First-principles data

With PBEsol on HSE06 geometries, we obtain for Sc replacing Al adjacent to O replacing N in AlN (aluminum nitride) (charge 0, spin 1/2, about C1 symmetry, nucleus: N with 4 Al at 1.87 to 1.90 Å, 3.57 Å from the atom with the most spin) an isotropic ¹⁴N hyperfine coupling a of 35.5 MHz, an axial ¹⁴N hyperfine coupling b (A∥ = a + 2b) of 1.95 MHz and a net spin on the atom (in its Voronoi cell) of 0.057 electrons.